{"formula": "monoclinic (P21/c) Hf0.5Zr0.5O2 with Ti on 6.25% of the cation sites", "case": "clamped to the polar phase's (111) plane at -2% biaxial strain, in its own lowest orientation, one quasi-random Hf15Zr15Ti2O64 cell", "xc": "r2SCAN+rVV10", "remark": "not checked against measurements; the monoclinic phase is strongly distorted", "ΔE vs. polar Pca21 film [meV per formula unit]": -2.4}
{"formula": "monoclinic (P21/c) Hf0.5Zr0.5O2 with Ca on 3.12% of the cation sites and compensating vacancies on 1.56% of the O sites", "case": "clamped to the polar phase's (001) plane at -3% biaxial strain, in its own lowest orientation, one quasi-random Zr16Hf15CaO63 cell", "xc": "DFT-LDA", "remark": "not checked against measurements", "ΔE vs. polar Pca21 film [meV per formula unit]": -21.6}
{"formula": "polar orthorhombic HfO₂ (space group 29) with cation-site Sr at 3.12% and compensating O vacancies on 1.56% of the O sublattice", "case": "on a (111) polar-phase template at -1% epitaxial strain, in its own energetically favored orientation, one Hf₃₁SrO₆₃ quasirandom configuration", "xc": "r2SCAN+rVV10", "remark": "not checked against measurements", "ΔE vs. polar Pca21 film [meV per formula unit]": 0.0}
{"formula": "polar orthorhombic HfO₂ (space group 29) with cation-site Al at 6.25% and compensating O vacancies on 1.56% of the O sublattice", "case": "on a (111) polar-phase template at +2% epitaxial strain, in its own energetically favored orientation, one Hf₃₀Al₂O₆₃ quasirandom configuration", "xc": "r2SCAN+rVV10", "remark": "not checked against measurements", "ΔE vs. polar Pca21 film [meV per formula unit]": 0.0}
{"formula": "monoclinic P21/c ZrO₂ with 3.12% cation-site Sr doping and 1.56% of O sites vacant for charge compensation", "case": "on a (111) polar-phase template at +1% epitaxial strain, in its own energetically favored orientation, one Zr₃₁SrO₆₃ quasirandom configuration", "xc": "r2SCAN+rVV10", "remark": "not checked against measurements", "ΔE vs. polar Pca21 film [meV per formula unit]": 26.0}
{"formula": "polar orthorhombic (Pca21) HfO2 with Si on 6.25% of the cation sites", "case": "clamped to the polar phase's (001) plane at 0% biaxial strain, in its own lowest orientation, one quasi-random Hf30Si2O64 cell", "xc": "r2SCAN+rVV10", "remark": "not checked against measurements", "ΔE vs. polar Pca21 film [meV per formula unit]": 0.0}
{"formula": "tetragonal (P42/nmc) ZrO2 with Ba on 3.12% of the cation sites and compensating vacancies on 1.56% of the O sites", "case": "clamped to the polar phase's (001) plane at +1% biaxial strain, in its own lowest orientation, one quasi-random Zr31BaO63 cell", "xc": "HSE06 on r2SCAN+rVV10 geometries", "remark": "the same calculation in r2SCAN+rVV10 missed its lab check; the tetragonal cell is distorted, and is tetragonal only on average", "ΔE vs. polar Pca21 film [meV per formula unit]": 25.7}
{"formula": "non-polar orthorhombic (Pbcn) HfO2 with Ce on 6.25% of the cation sites", "case": "clamped to the polar phase's (001) plane at -3% biaxial strain, in its own lowest orientation, one quasi-random Hf30Ce2O64 cell", "xc": "r2SCAN+rVV10", "remark": "not checked against measurements", "ΔE vs. polar Pca21 film [meV per formula unit]": -1.5}